{"compound": "B-tantalum pentoxide", "space_group": "C2/c, no. 15", "system": "F in an interstitial position, Δμi = 0 for all elements, relative to the elemental phases", "method": "HSE06", "remark": "a lower state may be missing; the guest may have taken a host atom's site; not checked against measurements", "formation energy in the +3 charge state with the Fermi level at the valence band maximum [eV]": -4.77, "formation energy in the +2 charge state with the Fermi level at the valence band maximum [eV]": -3.38, "formation energy in the +1 charge state with the Fermi level at the valence band maximum [eV]": -1.83}
{"compound": "ordered Ga0.125Al0.875N", "space_group": "Cm, no. 8", "system": "Zn incorporated on the Ga sublattice, chemically ordered alloy, growth conditions giving the lowest formation energy, Δμ(Zn) = 0 eV, Δμ(Ga) = -0.27 eV with respect to elemental Zn and Ga", "method": "r2SCAN with HSE06 band edges + a polaron self-interaction correction", "remark": "not checked against measurements", "formation energy in the 0 charge state with the Fermi level at the valence band maximum [eV]": 2.52}
{"compound": "zinc-blende ZnSe", "space_group": "F-43m", "system": "In on Zn's site, in the growth that favours it most, with chemical potentials relative to the elements of 0 eV for In and -0.34 eV for Zn", "method": "r2SCAN with HSE06 band edges", "remark": "not checked against measurements", "formation energy in the +1 charge state with the Fermi level at the valence band maximum [eV]": -1.12, "formation energy in the -1 charge state with the Fermi level at the valence band maximum [eV]": 4.06, "formation energy for EF in the middle of the band gap [eV]": 0.09}
{"compound": "YAl3N4", "space_group": "Cm, no. 8", "system": "B incorporated on the Al sublattice, chemically ordered alloy, host site 2a with 4-fold N coordination, d_avg = 1.92 Å, in the growth limit that most favors the defect, μ_B = -0.43 eV and μ_Al = -0.94 eV vs. the elements", "method": "r2SCAN with HSE06 band edges", "remark": "the host itself is unstable; the chemical potentials are unsure; not checked against measurements", "formation energy in the +3 charge state with the Fermi level at the valence band maximum [eV]": -0.82, "formation energy in the 0 charge state with the Fermi level at the valence band maximum [eV]": 1.44, "formation energy in the -1 charge state with the Fermi level at the valence band maximum [eV]": 5.26, "formation energy in the -2 charge state with the Fermi level at the valence band maximum [eV]": 9.41, "formation energy for EF in the middle of the band gap [eV]": 1.44}
{"compound": "yttrium aluminum garnet (YAG)", "system": "Ga incorporated on the Al sublattice, substituting at Wyckoff site 24d with 4 O around it at a mean 1.77 Å, best-case growth environment for doping, Ga and Al chemical potentials -0.05 and -3.03 eV versus their elemental reservoirs", "method": "r2SCAN with HSE06 band edges", "remark": "not checked against measurements", "formation energy in the 0 charge state with the Fermi level at the valence band maximum [eV]": 0.00, "formation energy in the -2 charge state with the Fermi level at the valence band maximum [eV]": 13.32, "formation energy for EF in the middle of the band gap [eV]": 0.00}
{"compound": "zinc blende aluminum antimonide", "system": "Zn incorporated on the Al sublattice, dopant-favourable growth limit, (Δμ_Zn, Δμ_Al) = (0, -0.37) eV with respect to the elements", "method": "r2SCAN+rVV10 with HSE06 band edges", "remark": "not checked against measurements", "formation energy in the -1 charge state with the Fermi level at the valence band maximum [eV]": 0.81, "formation energy for EF in the middle of the band gap [eV]": -0.07}
{"compound": "cuprite (cuprous oxide)", "system": "As incorporated on the Cu sublattice, dopant-favourable growth limit, (Δμ_As, Δμ_Cu) = (-0.83, 0) eV with respect to the elements", "method": "r2SCAN with HSE06 band edges", "remark": "not checked against measurements", "formation energy in the +1 charge state with the Fermi level at the valence band maximum [eV]": 1.39, "formation energy in the 0 charge state with the Fermi level at the valence band maximum [eV]": 2.29, "formation energy in the -1 charge state with the Fermi level at the valence band maximum [eV]": 3.33, "formation energy in the -2 charge state with the Fermi level at the valence band maximum [eV]": 5.28, "formation energy for EF in the middle of the band gap [eV]": 2.29}
{"compound": "zirconia", "space_group": "Pca2_1, no. 29", "system": "Gd incorporated on the Zr sublattice, dopant-favourable growth limit, (Δμ_Gd, Δμ_Zr) = (-7.95, -8.99) eV with respect to the elements", "method": "r2SCAN with HSE06 band edges + a polaron self-interaction correction", "remark": "the guest's 4f shell is frozen; not checked against measurements", "formation energy in the 0 charge state with the Fermi level at the valence band maximum [eV]": 1.96}